Calculated properties

[LAK ΔSCF on r2SCAN geometries] amorphous In-Ga oxide (In:Ga = 1:1), In atom (with a share of the trapped electrons; neighbours O at 2.12 and 2.22 Å; nearest metal Ga at 3.09 Å; 2.48 Å from the defect) at an O vacancy holding one H (charge -1; as H on metal; the missing O was bonded to 2 In and 1 Ga; nearest metals Ga at 1.9 Å, In at 2.3 Å, In at 2.5 Å, In at 3.6 Å and Ga at 3.7 Å) (remark: not checked against measurements; a learned potential made the glass; it may ionize in a larger cell; metals trap two of the electrons, and in HSE06 such forms are almost never as stable as charge +1; without the cell's charged background, about 0.2 eV higher per unit of positive charge): core-level In 3d binding-energy shift (relative to its element's mean in the defect-free film) = -0.90 eV
[HSE06 ΔSCF on r2SCAN geometries] non-crystalline In–Ga–Zn oxide with [In]:[Ga]:[Zn] = 1:3:6, In atom (neighbours O at 2.05, 2.07, 2.13, 2.16 and 2.17 Å; nearest metal Ga at 3.07 Å), quenched, defect-free, sample ID 8 (remark: not checked against measurements; a learned potential made the glass): core-level In 3d binding-energy shift (relative to its element's mean in the defect-free film) = -0.30 eV
[LAK ΔSCF on r2SCAN geometries] In-Zn-O in the amorphous phase (In:Zn at. ratio 5:1), In atom (with a share of the trapped electrons; neighbours O at 2.09, 2.11 and 2.15 Å; nearest metal In at 2.78 Å; 4.36 Å from the defect) at interstitial H (charge -1; as a hydroxyl; nearest metals Zn at 2.2 Å, In at 2.3 Å, In at 2.6 Å, In at 2.8 Å and In at 3.4 Å) (remark: not checked against measurements; a learned potential made the glass; it may ionize in a larger cell; metals trap two of the electrons, and in HSE06 such forms are almost never as stable as charge +1; without the cell's charged background, about 0.2 eV higher per unit of positive charge): core-level In 3d binding-energy shift (relative to its element's mean in the defect-free film) = -0.56 eV
[r2SCAN ΔSCF] In-Zn-O in the amorphous phase (In:Zn at. ratio 1:3), In atom (with a share of the trapped electrons; neighbours O at 2.16, 2.19 and 2.40 Å; H at 2.00 Å; nearest metal In at 2.84 Å; 1.63 Å from the defect) at an O vacancy holding one H (charge -1; as H on metal; the missing O was bonded to 3 In and 1 Zn; nearest metals In at 1.6 Å, In at 2.0 Å, Zn at 2.3 Å, In at 2.7 Å and In at 3.6 Å) (remark: not checked against measurements; a learned potential made the glass; it may ionize in a larger cell; metals trap two of the electrons, and in HSE06 such forms are almost never as stable as charge +1; without the cell's charged background, about 0.2 eV higher per unit of positive charge): core-level In 3d binding-energy shift (relative to its element's mean in the defect-free film) = -0.52 eV
[r2SCAN ΔSCF] In-Ga-O in the amorphous phase (In:Ga at. ratio 3:1), In atom (neighbours O at 2.03, 2.10, 2.10, 2.20 and 2.34 Å; nearest metal Ga at 3.19 Å; 2.36 Å from the defect) at an O vacancy (charge +2; the missing O was bonded to 2 In and 2 Ga; nearest metals Ga at 2.2 Å, Ga at 2.3 Å, In at 2.3 Å, In at 2.4 Å and Ga at 3.6 Å) (remark: not checked against measurements; a learned potential made the glass; without the cell's charged background, about 0.2 eV higher per unit of positive charge): core-level In 3d binding-energy shift (relative to its element's mean in the defect-free film) = 0.46 eV
[r2SCAN ΔSCF] amorphous In-Ga-Zn oxide (In:Ga:Zn = 3:2:1), In atom (with a share of the trapped electrons; neighbours O at 2.17, 2.24, 2.26, 2.27 and 2.31 Å; nearest metal In at 3.09 Å; 1.74 Å from the defect) at an O vacancy (charge 0; the missing O was bonded to 2 In and 1 Ga; nearest metals In at 1.7 Å, In at 1.9 Å, Ga at 2.6 Å, Ga at 3.1 Å and Ga at 3.4 Å) (remark: not checked against measurements; a learned potential made the glass): core-level In 3d binding-energy shift (relative to its element's mean in the defect-free film) = -0.60 eV
[LAK ΔSCF on r2SCAN geometries] non-crystalline In–Ga–Zn oxide with [In]:[Ga]:[Zn] = 1:4:1, In atom (neighbours O at 2.08, 2.16, 2.20, 2.34 and 2.43 Å; H at 1.84 Å; nearest metal Ga at 3.19 Å; 1.84 Å from the defect) at an O vacancy holding one H (charge -1; as H on metal; the missing O was bonded to 1 In, 2 Ga and 1 Zn; nearest metals Zn at 2.1 Å, In at 2.2 Å, Ga at 2.2 Å, Ga at 2.8 Å and Zn at 3.1 Å) (remark: not checked against measurements; a learned potential made the glass; it may ionize in a larger cell; metals trap two of the electrons, and in HSE06 such forms are almost never as stable as charge +1; without the cell's charged background, about 0.2 eV higher per unit of positive charge): core-level In 3d binding-energy shift (relative to its element's mean in the defect-free film) = -0.67 eV
[r2SCAN ΔSCF] non-crystalline In–Ga–Zn oxide with [In]:[Ga]:[Zn] = 5:1:6, In atom (neighbours O at 2.10, 2.17, 2.17 and 2.39 Å; H at 1.79 Å; nearest metal Zn at 3.02 Å; 1.79 Å from the defect) at an O vacancy with one H 2.7 Å away (charge -1; as H on metal; the missing O was bonded to 2 In and 2 Zn; the metals nearest to the vacant site are In at 1.7 Å, Zn at 1.9 Å, In at 2.0 Å, Zn at 2.7 Å and Ga at 3.6 Å) (remark: not checked against measurements; a learned potential made the glass; it may ionize in a larger cell; metals trap two of the electrons, and in HSE06 such forms are almost never as stable as charge +1; without the cell's charged background, about 0.2 eV higher per unit of positive charge): core-level In 3d binding-energy shift (relative to its element's mean in the defect-free film) = -0.17 eV